* gas-phase reaction HfCpCl3 + Si(OCH3)(OSiH3)3 → Hf(CH3O)Cl3 + Si(OSiH3)3(cyclo[CHCHCHCHCH]), second reactant: a molecular model of a methoxy group; surface modeled: silica: ωB97X-D3(BJ) ΔS_rxn at 298 K and 1 bar -13.5 J/(mol K), zero-point energy difference (products minus reactants) -3.9 kJ/mol
* homogeneous gas-phase silylation step YCl3 + SiH4 → Y(SiH3)Cl2 + HCl: ωB97X-D3(BJ) ΔS_rxn at 298 K and 1 bar 30.6 J/(mol K), zero-point energy difference (products minus reactants) -6.3 kJ/mol
* the gas-phase abstraction PtCl2(CO)2 + SiH3 → PtCl(CO)2 + SiH3Cl: ωB97X-D3(BJ) ΔS_rxn at 298 K and 1 bar 25.5 J/(mol K), zero-point energy difference (products minus reactants) 4.7 kJ/mol
* gas-phase reaction Ru(chd)(CO)2 + cyclo[NHSiH2NHSiH2] → RuH(cyclo[NSiH2NHSiH2])(chd)(CO)2, second reactant: a molecular model of a silazane ring of two Si; surface modeled: silicon nitride; chd: 1,3-cyclohexadiene: ωB97X-D3(BJ) (remark: the pair has a much lower bound form, so the molecule may stay on the site instead; a structure keeps a stray imaginary mode; the path may end in a higher isomer of the product) ΔS_rxn at 298 K and 1 bar -172.0 J/(mol K), zero-point energy difference (products minus reactants) -3.3 kJ/mol
* gas-phase conversion of NbBr5 to Nb(CH3O)Br4 via protonolysis by CH3OH with release of HBr: ωB97X-D3(BJ) ΔS_rxn at 298 K and 1 bar 6.9 J/(mol K), zero-point energy difference (products minus reactants) -9.7 kJ/mol
* homogeneous gas-phase silylation step TaI5 + Si2H6 → Ta(SiH3)I4 + SiH3I: ωB97X-D3(BJ) ΔS_rxn at 298 K and 1 bar 16.1 J/(mol K), zero-point energy difference (products minus reactants) 2.9 kJ/mol
* the gas-phase addition MoOF4 + H2 → MoH(OH)F4: ωB97X-D3(BJ) ΔS_rxn at 298 K and 1 bar -105.7 J/(mol K), zero-point energy difference (products minus reactants) 24.8 kJ/mol
* gas-phase protolysis WOCl4 + (CH3)2NNH2 → WO(CH3N(CH3)NH)Cl3 + HCl: ωB97X-D3(BJ) ΔS_rxn at 298 K and 1 bar -36.6 J/(mol K), zero-point energy difference (products minus reactants) -8.3 kJ/mol
* abstraction reaction SiH3N(CH3)2 + NH2 → SiH2N(CH3)2 + NH3 in the gas phase: ωB97X-D3(BJ) ΔS_rxn at 298 K and 1 bar -2.0 J/(mol K), zero-point energy difference (products minus reactants) 15.0 kJ/mol
* gas-phase protolysis Cu(acac)2 + HCl → Cu(acac)Cl + Hacac, Hacac: acetylacetone (enol), acac: acetylacetonate: ωB97X-D3(BJ) ΔS_rxn at 298 K and 1 bar 53.7 J/(mol K), zero-point energy difference (products minus reactants) 11.3 kJ/mol
* gas-phase oxygen transfer CoCp(CO) + N2O → CoOCp(CO) + N2: ωB97X-D3(BJ) (remark: a species has a lower, rearranged form) ΔS_rxn at 298 K and 1 bar -5.5 J/(mol K), zero-point energy difference (products minus reactants) -6.2 kJ/mol
* the gas-phase silylation Al(CH3)2Cl + Si2H6 → Al(SiH3)(CH3)2 + SiH3Cl: ωB97X-D3(BJ) ΔS_rxn at 298 K and 1 bar 13.4 J/(mol K), zero-point energy difference (products minus reactants) -0.7 kJ/mol
* ligand redistribution MoCl4(g) + AlI3(g) → MoCl3I(g) + AlClI2(g): ωB97X-D3(BJ) ΔS_rxn at 298 K and 1 bar 19.3 J/(mol K), zero-point energy difference (products minus reactants) 0.3 kJ/mol
* ligand redistribution PtCl2(CO)2(g) + AlI3(g) → PtClI(CO)2(g) + AlClI2(g): ωB97X-D3(BJ) ΔS_rxn at 298 K and 1 bar 15.6 J/(mol K), zero-point energy difference (products minus reactants) -0.5 kJ/mol
* gas-phase reaction MoF6 + C6H5OH → Mo(OC6H5)F5 + HF, second reactant: a molecular model of a phenolic hydroxyl; surface modeled: an oxidised carbon mask, or a resist: ωB97X-D3(BJ) ΔS_rxn at 298 K and 1 bar -15.6 J/(mol K), zero-point energy difference (products minus reactants) -6.9 kJ/mol
* gas-phase silylation WH2Cp2 + SiH2Cl2 → WH(SiHCl2)Cp2 + H2: ωB97X-D3(BJ) ΔS_rxn at 298 K and 1 bar -47.4 J/(mol K), zero-point energy difference (products minus reactants) -12.0 kJ/mol